Computed values

r2SCAN+U run on Bi2CuFeO6 in R3 finished: D_calc = 8.70 g/cm^3, E_hull (compound itself excluded from the hull) = 40 meV/atom
optB86b-vdW run on TiSb2H in R3m, no. 160 finished: D_calc = 6.48 g/cm^3, E_hull (compound itself excluded from the hull) = 100 meV/atom, electronic DOS g(EF) = 0.45 per eV per atom
r2SCAN+U run on Tl2MoF6 in P-3m1, no. 164 finished: D_calc = 6.84 g/cm^3, E_hull (compound itself excluded from the hull) = 5 meV/atom
r2SCAN run on NbVC in P3m1, no. 156 finished: D_calc = 6.90 g/cm^3, E_hull (compound itself excluded from the hull) = 74 meV/atom, cohesive energy (E_coh) = 6.75 eV atom⁻¹, electronic DOS g(EF) = 0.32 per eV per atom
r2SCAN run on TlUO3 in Pm-3m, no. 221 finished: D_calc = 10.04 g/cm^3, E_hull (compound itself excluded from the hull) = -59 meV/atom, cohesive energy (E_coh) = 5.98 eV atom⁻¹
r2SCAN+rVV10 run on LuCuIn in P-62m finished: D_calc = 9.97 g/cm^3, E_hull (compound itself excluded from the hull) = -39 meV/atom, cohesive energy (E_coh) = 4.24 eV atom⁻¹, electronic DOS g(EF) = 0.32 per eV per atom
r2SCAN run on YMg2In3 in Cmmm, no. 65 finished: D_calc = 5.67 g/cm^3, E_hull (compound itself excluded from the hull) = 15 meV/atom, cohesive energy (E_coh) = 2.83 eV atom⁻¹, electronic DOS g(EF) = 0.37 per eV per atom
r2SCAN+rVV10 run on NaNdBr4 in P-1, no. 2 finished: D_calc = 4.45 g/cm^3, E_hull (compound itself excluded from the hull) = 30 meV/atom
r2SCAN+U run on La5V2O12 in C2 finished: D_calc = 5.73 g/cm^3, E_hull (compound itself excluded from the hull) = 26 meV/atom
r2SCAN+rVV10 run on Ag2CdSnTe2Se2 in Fmm2, no. 42 finished: D_calc = 5.89 g/cm^3, E_hull (compound itself excluded from the hull) = 49 meV/atom, cohesive energy (E_coh) = 2.98 eV atom⁻¹
r2SCAN run on ZrTiIr in Imma finished: D_calc = 10.48 g/cm^3, E_hull (compound itself excluded from the hull) = -48 meV/atom, cohesive energy (E_coh) = 6.67 eV atom⁻¹, electronic DOS g(EF) = 0.72 per eV per atom
r2SCAN run on BaTe3 in P-421m finished: D_calc = 5.96 g/cm^3, E_hull (compound itself excluded from the hull) = 6 meV/atom, cohesive energy (E_coh) = 3.28 eV atom⁻¹
r2SCAN run on LuNiGa2 in Cmcm finished: D_calc = 9.55 g/cm^3, E_hull (compound itself excluded from the hull) = -43 meV/atom, cohesive energy (E_coh) = 4.35 eV atom⁻¹, electronic DOS g(EF) = 0.33 per eV per atom
r2SCAN run on Sc3Ni3Zn in Cmcm, no. 63 finished: D_calc = 5.61 g/cm^3, E_hull (compound itself excluded from the hull) = 23 meV/atom, cohesive energy (E_coh) = 4.38 eV atom⁻¹, electronic DOS g(EF) = 0.56 per eV per atom
r2SCAN run on SrLa2Se4 in I-42d finished: D_calc = 5.87 g/cm^3, E_hull (compound itself excluded from the hull) = -6 meV/atom, cohesive energy (E_coh) = 5.19 eV atom⁻¹
r2SCAN run on Rb2MgTe2 in Ibam, no. 72 finished: D_calc = 3.63 g/cm^3, E_hull (compound itself excluded from the hull) = -34 meV/atom, cohesive energy (E_coh) = 2.81 eV atom⁻¹
r2SCAN+rVV10 run on GeP2Se6 in R3, no. 146 finished: D_calc = 4.53 g/cm^3, E_hull (compound itself excluded from the hull) = 5 meV/atom, cohesive energy (E_coh) = 3.17 eV atom⁻¹
r2SCAN run on Zr2ZnN in P63/mmc, no. 194 finished: D_calc = 6.67 g/cm^3, E_hull (compound itself excluded from the hull) = 111 meV/atom, cohesive energy (E_coh) = 5.47 eV atom⁻¹, electronic DOS g(EF) = 0.40 per eV per atom
r2SCAN run on Rh finished: D_calc = 12.46 g/cm^3, E_hull (compound itself excluded from the hull) = 0 meV/atom, cohesive energy (E_coh) = 5.44 eV atom⁻¹, electronic DOS g(EF) = 1.24 per eV per atom [measured: density = 12.42 g/cm³ (initial density of shock-test samples), cohesive energy = 138 kcal/mol (heat of atomization)]
r2SCAN+U run on SrCaCu(PO4)2 in P-1, no. 2 finished: D_calc = 3.90 g/cm^3, E_hull (compound itself excluded from the hull) = 23 meV/atom
r2SCAN run on Hf2Zr2C3 in C2/m, no. 12 finished: D_calc = 9.35 g/cm^3, E_hull (compound itself excluded from the hull) = 20 meV/atom, cohesive energy (E_coh) = 7.65 eV atom⁻¹, electronic DOS g(EF) = 0.32 per eV per atom
r2SCAN run on Y6MgRh2 in Immm, no. 71 finished: D_calc = 5.31 g/cm^3, E_hull (compound itself excluded from the hull) = 19 meV/atom, cohesive energy (E_coh) = 4.62 eV atom⁻¹, electronic DOS g(EF) = 0.97 per eV per atom
r2SCAN+U run on Sr2MnHfO6 in I4/m finished: D_calc = 6.83 g/cm^3, E_hull (compound itself excluded from the hull) = -2 meV/atom
r2SCAN run on RbTl2NbO4 in Imm2 finished: D_calc = 5.91 g/cm^3, cohesive energy (E_coh) = 4.75 eV atom⁻¹